First-principles data

HSE06 predicts that substitutional iridium on the silicon site (Ir_Si) in zinc-blende SiGe [F-43m, #216] (an ordered alloy, charge 0, spin 1/2, about C3v symmetry, nucleus: Ge with 1 Ir at 2.39 Å and 3 Si at 2.39 Å, 2.39 Å from the atom with the most spin) (remark: rough, as it's sensitive to the k-mesh; the isotropic part lacks core polarization) has an a_iso(⁷³Ge) of -33.3 MHz and a b(⁷³Ge) (hyperfine tensor with A∥ = a + 2b) of -8.12 MHz.
r2SCAN on HSE06 geometries gives the arsenic–vacancy complex (As_Ge–V_Ge) in diamond-cubic germanium (at the measured lattice, charge 0, spin 1/2, about Cs symmetry, nucleus: Ge with 3 Ge at 2.47 to 2.55 Å, 3.52 Å from the atom with the most spin, mean of 2 alike) (remark: probably depends on the cell's size; sensitive to the k-mesh; the isotropic part lacks core polarization) an a_iso(⁷³Ge) of -32.7 MHz and a b(⁷³Ge) (hyperfine tensor with A∥ = a + 2b) of -1.81 MHz.
r2SCAN on HSE06 geometries gives N on O's site next to N on O's site in rutile GeO2 [P42/mnm] (charge 0, spin 1, about C2h symmetry, nucleus: Ge with 5 O at 1.86 to 1.92 Å and 1 N at 1.91 Å, 1.91 Å from the atom with the most spin, mean of 4 alike) (remark: the isotropic part lacks core polarization) an a_iso(⁷³Ge) of 9.44 MHz and a b(⁷³Ge) (hyperfine tensor with A∥ = a + 2b) of 0.27 MHz.